DFT results

HSE gives Ca7Mn16ZnAs16 (P3m1) a calculated band gap of 0.5 eV.

r²SCAN predicts that Ac2Ti3O9 (P-3m1) has a density of 6.82 g/cm³, an energy above competing phases of 39 meV/atom and a cohesive energy of 6.87 eV/atom.